Calculated properties

NiAl (Pm3̄m), Na dissolved, rich limits set by the pure elements or spontaneous vacancies, ignoring other compounds by RPBE on r²SCAN geometries (remark: the same calculation in r2SCAN missed its lab check; this route is in doubt) -> Q (V_Ni mechanism, equilibrium, Ni-rich, from the most stable site) 5.07 eV, equilibrium activation energy for diffusion by the Al vacancy mechanism, relative to its most stable site (Ni-rich limit) 2.44 eV, equilibrium activation energy for diffusion by the Ni vacancy mechanism, relative to its most stable site (Al-rich limit) 2.37 eV, Q (V_Al mechanism, equilibrium, Al-rich, from the most stable site) 3.90 eV
NiSi (Pnma), Mo dissolved, rich limits set by the pure elements or spontaneous vacancies, ignoring other compounds by optB86b-vdW on r²SCAN geometries (remark: the same calculation in r2SCAN missed its lab check) -> Q (V_Ni mechanism, equilibrium, Ni-rich, from the most stable site) 3.75 eV, equilibrium activation energy for diffusion by the Ni vacancy mechanism, relative to its most stable site (Si-rich limit) 2.77 eV